Computed values

Q: What does CHGNet 0.3.0 (machine-learned potential) give for Ni7PtSn8 in P-3m1, #164 (-2.25% uniaxial strain parallel to [1-100])?
A: The volume is 17.9 Å³ per atom.

Task: estimate the PET-OMat-S+D3(BJ) (machine-learned potential) result for ZrTeSe4 in C2/m, #12 (+3% (100) biaxial strain).
Answer: energy relative to the unstrained cell 14.60 meV/atom and mean in-plane stress, positive in tension 2.910 GPa

Q: What does hybrid DFT (HSE06) give for Na2UF8 in I4/mmm, #139?
A: The volume is 15.0 Å³ per atom.

Task: estimate the rSCAN result for Mn2CoAl3 in P4/mmm, #123.
Answer: density of states within about 0.2 eV of the Fermi level 0.332 states/eV per atom, spin polarisation near the Fermi level -25.49 % and largest spin moment on one atom 2.618 μB

Task: estimate the MS0 result for MnGeO4 in C2/m, #12.
Answer: net magnetic moment 0.50 μB per atom

Task: estimate the DFT-PBEsol result for Cs2MnFeC6N6 in Fm-3m, #225.
Answer: formation energy -0.19 eV per atom

Q: What does BEEF-vdW give for Cd3Zn5Se4Te4 in R3m, #160 (remark: doubtful: it includes the strain energy of another functional's geometry)?
A: The formation energy is -0.51 eV per atom.

Task: estimate the DFT (r2SCAN) result for Sr4As2ClBr in Imma, #74.
Answer: volume 31.8 Å³ per atom

Task: estimate the DFT (r2SCAN) result for SrCoCuGe2 in I-4m2, #119.
Answer: volume 18.2 Å³ per atom

Task: estimate the RS-DDH result for Mg5BeSSe5 in R3, #146.
Answer: computed smallest direct gap 4.287 eV

Q: What does DFT (r2SCAN) give for Sr2ZrTiO6 in C2/m, #12?
A: The volume is 12.9 Å³ per atom.

Q: What does DFT-PBEsol give for In5BP4Sb2 in Pm, #6?
A: The volume is 25.4 Å³ per atom.

Task: estimate the hybrid DFT (HSE06) result for Ti10ON in P-1, #2 (uniaxial ε_[001] = +2%, ε⊥ = 0).
Answer: density of states within about 0.4 eV of the Fermi level 0.475 states/eV per atom, energy relative to the unstrained cell 5.219 meV/atom and uniaxial stress, positive in tension 5.408 GPa

Q: What does hybrid DFT (HSE06) give for Cd5Mg3S7Te in Cm, #8?
A: The computed smallest direct gap is 2.379 eV and the median energy of the optical transitions is 7.109 eV.

Q: What does N12 give for GaNbF8 in Cmmm, #65?
A: The computed band gap is 3.30 eV.

Q: What does DFT-PBEsol give for Hg6Cu in R-3m, #166?
A: The volume is 21.5 Å³ per atom.